Simulation summary

compound, case, theory, remark, result
amorphous Ga-Zn oxide (Ga:Zn = 1:5), "mean spectrum of 8 random O atoms, defect-free, quenched sample 4, 1 eV broadening, energy scale calibrated to ZnO's measured peak", r2SCAN with a full core hole, such values missed their lab check; a learned potential made the glass, onset of the O K-edge absorption (where the cross-section reaches 0.25 Mb) 532.18 eV; centroid of the O K-edge absorption (over 528 to 548 eV) 538.50 eV; peak energy of the O K-edge absorption (the only peak) 534.6 eV
amorphous InGaZnO4 (cooled at 270 K/ps), "O atom (neighbours In at 2.03 Å (which has 5 O), In at 2.15 Å (5 O), In at 2.28 Å (6 O)), defect-free, quenched sample 8, 1 eV broadening, energy scale calibrated to ZnO's measured peak", r2SCAN with half a core hole, such values missed their lab check; a learned potential made the glass, onset of the O K-edge absorption (where the cross-section reaches 0.25 Mb) 530.76 eV; centroid of the O K-edge absorption (over 528 to 548 eV) 538.28 eV; peak energy of the O K-edge absorption (1st of 3 peaks) 533.1 eV; peak energy of the O K-edge absorption (2nd of 3 peaks) 537.6 eV; peak energy of the O K-edge absorption (3rd of 3 peaks) 545.6 eV
amorphous indium-gallium oxide (1:2 In:Ga), "O atom (neighbours Ga at 1.84 Å (which has 5 O), Ga at 1.85 Å (5 O), In at 2.17 Å (6 O)), pristine structure from quench run 6, 1 eV line broadening, absolute energy scale set by the measured peak of ZnO", r2SCAN with a full core hole, such values missed their lab check; a learned potential made the glass, onset of the O K-edge absorption (where the cross-section reaches 0.25 Mb) 532.37 eV; centroid of the O K-edge absorption (over 528 to 548 eV) 538.93 eV; peak energy of the O K-edge absorption (1st of 4 peaks) 534.6 eV; peak energy of the O K-edge absorption (2nd of 4 peaks) 536.5 eV; peak energy of the O K-edge absorption (3rd of 4 peaks) 540.7 eV; peak energy of the O K-edge absorption (4th of 4 peaks) 544.6 eV
amorphous indium-zinc oxide (1:5 In:Zn), "O atom (neighbours Zn at 1.94 Å (which has 3 O), Zn at 1.98 Å (4 O), Zn at 2.05 Å (4 O), Zn at 2.25 Å (3 O); 2.91 Å from the defect) at an O vacancy (charge 0; the missing O was bonded to 1 In and 3 Zn; nearest metals Zn at 1.5 Å, Zn at 2.0 Å, Zn at 2.4 Å, In at 2.5 Å and Zn at 3.1 Å), convolved with a 1 eV broadening function, energies calibrated on the observed peak of ZnO", r2SCAN with half a core hole, such values missed their lab check; a learned potential made the glass, onset of the O K-edge absorption (where the cross-section reaches 0.25 Mb) 531.09 eV; centroid of the O K-edge absorption (over 528 to 548 eV) 538.32 eV; peak energy of the O K-edge absorption (1st of 2 peaks) 534.3 eV; peak energy of the O K-edge absorption (2nd of 2 peaks) 537.8 eV
amorphous indium gallium zinc oxide with an atomic ratio of In:Ga:Zn = 1:2:1, "O atom (neighbours Ga at 1.81 Å (which has 4 O), Zn at 1.95 Å (4 O), In at 2.19 Å (6 O)), pristine structure from quench run 7, 1 eV line broadening, absolute energy scale set by the measured peak of ZnO", r2SCAN with half a core hole, such values missed their lab check; a learned potential made the glass, onset of the O K-edge absorption (where the cross-section reaches 0.25 Mb) 532.11 eV; centroid of the O K-edge absorption (over 528 to 548 eV) 538.71 eV; peak energy of the O K-edge absorption (1st of 2 peaks) 537.6 eV; peak energy of the O K-edge absorption (2nd of 2 peaks) 544.6 eV
amorphous indium-gallium oxide (2:1 In:Ga), "O atom (neighbours In at 2.08 Å (which has 5 O), In at 2.15 Å (5 O), In at 2.15 Å (5 O), In at 2.42 Å (6 O)), pristine structure from quench run 1, 1 eV line broadening, absolute energy scale set by the measured peak of ZnO", r2SCAN with half a core hole, such values missed their lab check; a learned potential made the glass, onset of the O K-edge absorption (where the cross-section reaches 0.25 Mb) 531.62 eV; centroid of the O K-edge absorption (over 528 to 548 eV) 538.37 eV; peak energy of the O K-edge absorption (1st of 2 peaks) 533.7 eV; peak energy of the O K-edge absorption (2nd of 2 peaks) 538.3 eV
amorphous indium-zinc oxide (2:1 In:Zn), "O atom (neighbours Zn at 2.03 Å (which has 4 O), In at 2.14 Å (5 O), In at 2.25 Å (6 O), In at 2.29 Å (6 O); 2.67 Å from the defect) at an O vacancy (charge 0; the missing O was bonded to 3 In and 1 Zn; nearest metals In at 1.7 Å, In at 2.2 Å, Zn at 2.3 Å, In at 2.7 Å and Zn at 3.4 Å), convolved with a 1 eV broadening function, energies calibrated on the observed peak of ZnO", LAK with a full core hole on r2SCAN geometries, such values missed their lab check; a learned potential made the glass; it may ionize in a larger cell, onset of the O K-edge absorption (where the cross-section reaches 0.25 Mb) 531.62 eV; centroid of the O K-edge absorption (over 528 to 548 eV) 538.03 eV; peak energy of the O K-edge absorption (1st of 2 peaks) 533.3 eV; peak energy of the O K-edge absorption (2nd of 2 peaks) 537.7 eV
amorphous indium gallium zinc oxide with an atomic ratio of In:Ga:Zn = 3:2:1, "O atom (neighbours Zn at 2.05 Å (which has 5 O), Ga at 2.09 Å (5 O), In at 2.23 Å (6 O), In at 2.26 Å (6 O)), pristine structure from quench run 1, 1 eV line broadening, absolute energy scale set by the measured peak of ZnO", r2SCAN with a full core hole, such values missed their lab check; a learned potential made the glass, onset of the O K-edge absorption (where the cross-section reaches 0.25 Mb) 531.62 eV; centroid of the O K-edge absorption (over 528 to 548 eV) 538.38 eV; peak energy of the O K-edge absorption (1st of 3 peaks) 534.0 eV; peak energy of the O K-edge absorption (2nd of 3 peaks) 538.0 eV; peak energy of the O K-edge absorption (3rd of 3 peaks) 545.2 eV
amorphous indium-zinc oxide (1:3 In:Zn), "O atom (neighbours Zn at 1.90 Å (which has 4 O), Zn at 1.94 Å (4 O), In at 2.11 Å (5 O), Zn at 2.44 Å (5 O)), pristine structure from quench run 7, 1 eV line broadening, absolute energy scale set by the measured peak of ZnO", LAK with a full core hole on r2SCAN geometries, such values missed their lab check; a learned potential made the glass, onset of the O K-edge absorption (where the cross-section reaches 0.25 Mb) 531.66 eV; centroid of the O K-edge absorption (over 528 to 548 eV) 538.29 eV; peak energy of the O K-edge absorption (1st of 3 peaks) 533.2 eV; peak energy of the O K-edge absorption (2nd of 3 peaks) 536.2 eV; peak energy of the O K-edge absorption (3rd of 3 peaks) 542.7 eV
amorphous gallium-zinc oxide (1:2 Ga:Zn), "O atom (neighbours Ga at 1.81 Å (which has 3 O), Ga at 1.85 Å (4 O), Zn at 1.92 Å (3 O); 2.54 Å from the defect) at an O vacancy (charge 0; the missing O was bonded to 3 Ga and 1 Zn; nearest metals Ga at 1.6 Å, Ga at 1.7 Å, Ga at 2.1 Å, Zn at 2.4 Å and Ga at 3.1 Å), convolved with a 1 eV broadening function, energies calibrated on the observed peak of ZnO", LAK with a full core hole on r2SCAN geometries, such values missed their lab check; a learned potential made the glass, onset of the O K-edge absorption (where the cross-section reaches 0.25 Mb) 532.35 eV; centroid of the O K-edge absorption (over 528 to 548 eV) 539.05 eV; peak energy of the O K-edge absorption (1st of 5 peaks) 534.5 eV; peak energy of the O K-edge absorption (2nd of 5 peaks) 536.7 eV; peak energy of the O K-edge absorption (3rd of 5 peaks) 539.0 eV; peak energy of the O K-edge absorption (4th of 5 peaks) 542.6 eV
amorphous In-Ga-Zn oxide (In:Ga:Zn = 2:1:1), "O atom (of a hydroxyl; neighbours In at 2.08 Å (which has 6 O), In at 2.29 Å (6 O), In at 2.51 Å (7 O); H at 0.982 Å; 0.98 Å from the defect) at interstitial H (charge +1; as a hydroxyl; nearest metals Zn at 2.5 Å, In at 2.5 Å, Ga at 2.7 Å, In at 2.7 Å and In at 2.9 Å), 1 eV broadening, energy scale calibrated to ZnO's measured peak", r2SCAN with half a core hole, such values missed their lab check; a learned potential made the glass; includes a lasting rearrangement of the glass, onset of the O K-edge absorption (where the cross-section reaches 0.25 Mb) 533.21 eV; centroid of the O K-edge absorption (over 528 to 548 eV) 540.01 eV; peak energy of the O K-edge absorption (1st of 3 peaks) 534.6 eV; peak energy of the O K-edge absorption (2nd of 3 peaks) 538.7 eV; peak energy of the O K-edge absorption (3rd of 3 peaks) 542.2 eV
amorphous Ga-Zn oxide (Ga:Zn = 2:1), "O atom (neighbours Ga at 1.87 Å (which has 4 O), Ga at 1.94 Å (4 O), Zn at 2.06 Å (3 O), Zn at 2.07 Å (5 O); 3.0 Å from the defect) at an O vacancy (charge 0; the missing O was bonded to 2 Ga and 1 Zn; nearest metals Zn at 1.3 Å, Ga at 1.6 Å, Ga at 2.8 Å, Ga at 3.2 Å and Ga at 3.5 Å), 1 eV broadening, energy scale calibrated to ZnO's measured peak", r2SCAN with a full core hole, such values missed their lab check; a learned potential made the glass; includes a lasting rearrangement of the glass, onset of the O K-edge absorption (where the cross-section reaches 0.25 Mb) 532.83 eV; centroid of the O K-edge absorption (over 528 to 548 eV) 538.92 eV; peak energy of the O K-edge absorption (1st of 3 peaks) 535.3 eV; peak energy of the O K-edge absorption (2nd of 3 peaks) 538.0 eV; peak energy of the O K-edge absorption (3rd of 3 peaks) 541.2 eV
amorphous indium gallium zinc oxide with an atomic ratio of In:Ga:Zn = 2:1:2, "O atom (neighbours Ga at 1.84 Å (which has 4 O), Ga at 1.85 Å (4 O), Zn at 1.98 Å (4 O)), pristine structure from quench run 7, 1 eV line broadening, absolute energy scale set by the measured peak of ZnO", LAK with a full core hole on r2SCAN geometries, such values missed their lab check; a learned potential made the glass, onset of the O K-edge absorption (where the cross-section reaches 0.25 Mb) 532.65 eV; centroid of the O K-edge absorption (over 528 to 548 eV) 538.58 eV; peak energy of the O K-edge absorption (1st of 2 peaks) 535.5 eV; peak energy of the O K-edge absorption (2nd of 2 peaks) 538.5 eV
amorphous indium-zinc oxide (1:2 In:Zn), "mean spectrum of 8 random O atoms, pristine structure from quench run 7, 1 eV line broadening, absolute energy scale set by the measured peak of ZnO", LAK with a full core hole on r2SCAN geometries, such values missed their lab check; a learned potential made the glass, onset of the O K-edge absorption (where the cross-section reaches 0.25 Mb) 531.67 eV; centroid of the O K-edge absorption (over 528 to 548 eV) 538.34 eV; peak energy of the O K-edge absorption (1st of 2 peaks) 534.1 eV; peak energy of the O K-edge absorption (2nd of 2 peaks) 537.5 eV
amorphous indium gallium zinc oxide with an atomic ratio of In:Ga:Zn = 3:1:1, "O atom (neighbours Zn at 1.91 Å (which has 4 O), In at 2.04 Å (4 O), In at 2.11 Å (5 O); 2.33 Å from the defect) at an O vacancy (charge 0; the missing O was bonded to 2 In and 2 Zn; nearest metals Zn at 1.5 Å, In at 1.9 Å, In at 2.3 Å, Zn at 2.3 Å and Zn at 3.5 Å), convolved with a 1 eV broadening function, energies calibrated on the observed peak of ZnO", LAK with a full core hole on r2SCAN geometries, such values missed their lab check; a learned potential made the glass; it may ionize in a larger cell, onset of the O K-edge absorption (where the cross-section reaches 0.25 Mb) 531.04 eV; centroid of the O K-edge absorption (over 528 to 548 eV) 538.44 eV; peak energy of the O K-edge absorption (1st of 3 peaks) 533.6 eV; peak energy of the O K-edge absorption (2nd of 3 peaks) 539.5 eV; peak energy of the O K-edge absorption (3rd of 3 peaks) 544.1 eV
amorphous Ga-Zn oxide (Ga:Zn = 5:1), "O atom (neighbours Ga at 1.85 Å (which has 4 O), Ga at 1.86 Å (5 O), Ga at 1.92 Å (5 O)), defect-free, quenched sample 5, 1 eV broadening, energy scale calibrated to ZnO's measured peak", r2SCAN with a full core hole, such values missed their lab check; a learned potential made the glass, onset of the O K-edge absorption (where the cross-section reaches 0.25 Mb) 532.84 eV; centroid of the O K-edge absorption (over 528 to 548 eV) 539.34 eV; peak energy of the O K-edge absorption (1st of 4 peaks) 534.2 eV; peak energy of the O K-edge absorption (2nd of 4 peaks) 537.7 eV; peak energy of the O K-edge absorption (3rd of 4 peaks) 540.9 eV; peak energy of the O K-edge absorption (4th of 4 peaks) 542.5 eV